Calculated properties

LaFe<sub>2</sub>AlO<sub>6</sub>(100) surface (Imm2), 11.1 Å slab; PBEsol+DMFT; max. long-lived d moment (PM state) 4.691 μ_B; instantaneous d-shell moment (maximum over sites) 4.720 μ_B
MnIr<sub>3</sub>Al<sub>2</sub>(10-10) surface (P-3m1), 3.7 Å slab; PBEsol+DMFT; max. long-lived d moment (PM state) 3.567 μ_B; instantaneous d-shell moment (maximum over sites) 3.738 μ_B
ordered Zr<sub>0.5</sub>Ti<sub>0.5</sub>Se<sub>0.5</sub>Te<sub>1.5</sub> (Pm); PBEsol+DMFT; max. long-lived d moment (PM state) 0.126 μ_B; instantaneous d-shell moment (maximum over sites) 1.508 μ_B
CoPt<sub>2</sub>(10-10) surface (P-62m), 12.6 Å slab; PBEsol+DMFT; max. long-lived d moment (PM state) 1.709 μ_B; instantaneous d-shell moment (maximum over sites) 1.953 μ_B
TiNbSi<sub>4</sub> (C2/m); PBEsol+DMFT; max. long-lived d moment (PM state) 0.076 μ_B; instantaneous d-shell moment (maximum over sites) 1.704 μ_B; quasi-particle mass in units of the bare band mass 1.077
β-V<sub>2</sub>O<sub>5</sub> (P2<sub>1</sub>/m); PBEsol+DMFT; max. long-lived d moment (PM state) 0.062 μ_B; instantaneous d-shell moment (maximum over sites) 1.463 μ_B
Zr<sub>4</sub>NbC<sub>5</sub> (I4/mmm); PBEsol+DMFT; max. long-lived d moment (PM state) 0.000 μ_B; instantaneous d-shell moment (maximum over sites) 1.645 μ_B
fluorite-type CoSi<sub>2</sub> (Fm-3m), Ge substituting for Co, substitution level 1/8; PBEsol+DMFT; max. long-lived d moment (PM state) 0.013 μ_B; instantaneous d-shell moment (maximum over sites) 1.282 μ_B
α-BeO, Ru substituting for Be, 12.5% Ru substitution; PBEsol+DMFT; max. long-lived d moment (PM state) 0.000 μ_B; instantaneous d-shell moment (maximum over sites) 0.840 μ_B
FeSeS (P2<sub>1</sub>/c), P substituting for S, substitution level 1/8; PBEsol+DMFT; max. long-lived d moment (PM state) 0.351 μ_B; instantaneous d-shell moment (maximum over sites) 1.608 μ_B
CdMn<sub>2</sub>Br<sub>6</sub> (P-31m), two-dimensional crystal, 1-layer slab; PBEsol+DMFT; max. long-lived d moment (PM state) 4.870 μ_B; instantaneous d-shell moment (maximum over sites) 4.883 μ_B
TiAl<sub>2</sub> (I4<sub>1</sub>/amd); PBEsol+DMFT; max. long-lived d moment (PM state) 0.084 μ_B; instantaneous d-shell moment (maximum over sites) 1.651 μ_B
Nb<sub>2</sub>AlC MAX phase (P6<sub>3</sub>/mmc); PBEsol+DMFT; max. long-lived d moment (PM state) 0.064 μ_B; instantaneous d-shell moment (maximum over sites) 1.695 μ_B
MnCuGa (P-62m), Al substituting for Ga, 1 in 9; PBEsol+DMFT; max. long-lived d moment (PM state) 3.127 μ_B; instantaneous d-shell moment (maximum over sites) 3.365 μ_B
CuClI(010) surface (P-1), 11.7 Å slab; PBEsol+DMFT; max. long-lived d moment (PM state) 0.010 μ_B; instantaneous d-shell moment (maximum over sites) 0.267 μ_B; quasi-particle mass in units of the bare band mass 1.001
Rh<sub>2</sub>In<sub>2</sub>Sn, (10-10) slab, with a thickness of about 8 Å, orientation given in the ordered crystal's own axes; PBEsol+DMFT; max. long-lived d moment (PM state) 0.055 μ_B; instantaneous d-shell moment (maximum over sites) 1.139 μ_B; quasi-particle mass in units of the bare band mass 1.081